WC predicts that GeN8Si4Sn (Pm, No. 6) (remark: doubtful: it includes the strain energy of another functional's geometry) has a mixing enthalpy with respect to Pm GeSi5N8 and Pm GeSn5N8 of 90.97 meV per atom.